Computed values

Within hybrid DFT (HSE06), a nanosheet of WReS3Se is found to have a computed VBM–CBM gap of 0.00 eV.
tetragonal SrNi2Si2(101) (I4/mmm) (3.7-Å-thick slab) was studied in DFT (r2SCAN), where its avg. NN distance rNN equals 2.330 Å, its slab thickness between the outermost nuclei equals 2.925 Å and its closest atom–atom distance equals 2.174 Å.
orthorhombic Pt6Ni5Zn(001) (Immm) (17.2-Å-thick slab) was studied in DFT (PBEsol), where its avg. NN distance rNN equals 2.581 Å, its slab thickness between the outermost nuclei equals 15.20 Å and its closest atom–atom distance equals 2.529 Å.
Within DFT (r2SCAN), a neutral Ge-on-Sn antisite (site 3 of 3) in SnGeTe2 (C2) (36-atom cell) is found to have a mean outward relaxation of the nearest neighbours around the defect of -0.066 Å and a largest atomic shift in the host crystal of 0.098 Å.